With DFT-PBEsol, we obtain for a Pb-on-In substitution (PbIn) in LaPd₂In (P6₃/mmc) (sublattice concentration 1/8) a density of states within about 0.4 eV of the Fermi level of 0.544 states/eV per atom. With DFT-PBE, we obtain for Sn substituting for Si in Nb4FeSi (P4/mcc) (1 in 4) a density of states within about 0.4 eV of the Fermi level of 1.012 states/eV per atom. With DFT-PBE, we obtain for 2H-TaSe₂ (remark: doubtful) a density of states within about 0.4 eV of the Fermi level of 0.646 states/eV per atom. Calculations on an Al-on-Si substitution (AlSi) (next to 3 Ge, 2 Si and 5 W) in W₃GeSi₅ (Fmm2) (sublattice concentration 1/15) with DFT-r2SCAN yield a density of states within about 0.4 eV of the Fermi level of 0.160 states/eV per atom.